detailed balance with unit sticking on optB88-vdW//rev-vdW-DF2 predicts that CO2 on the (110) surface of molybdenum (remark: the same calculation in rev-vdW-DF2 missed its lab check on binding energies) has a log10(k_d/s⁻¹) for desorption at 200 °C of 0.2, a log10(k_d/s⁻¹) for desorption at 300 °C of 3.1 and a log10(k_d/s⁻¹) for desorption at 400 °C of 5.1.